Computed values

* Cu in Fm-3m, vanadium (V, which isn't a vacancy) on Cu's site: r²SCAN (remark: the same calculation in PBEsol missed its lab check) isotropic elastic dipole (positive for lattice expansion) 4.0 eV
* zinc blende indium phosphide in F-43m, Li interstitial defect, most stable configuration on the diffusion path: HSE (remark: the same calculation in r2SCAN missed its lab check) isotropic elastic dipole in charge state +1 with the Fermi level at the VBM (positive for lattice expansion) 3.5 eV
* fcc gold, substitutional Ti dopant: RPBE (remark: the same calculation in PBEsol missed its lab check) isotropic elastic dipole (positive for lattice expansion) -1.4 eV
* B2 nickel monoaluminide in Pm-3m, Si replacing Ni: GGA-PBEsol (remark: not checked against measurements) isotropic elastic dipole (positive for lattice expansion) 5.4 eV